Calculations on 12R-Cs2NaAlF6 with GW (G0W0 from r2SCAN) yield a theoretical bandgap energy of 11.70 eV.

With r2SCAN+rVV10, we obtain for C16H20CoN14S2 (P-1) an average Bader volume per Co atom of 9.2 Å³, an average Bader volume per C atom of 8.7 Å³, an average Bader volume per N atom of 13.6 Å³, an average Bader volume per H atom of 6.1 Å³ and an average Bader volume per S atom of 33.7 Å³.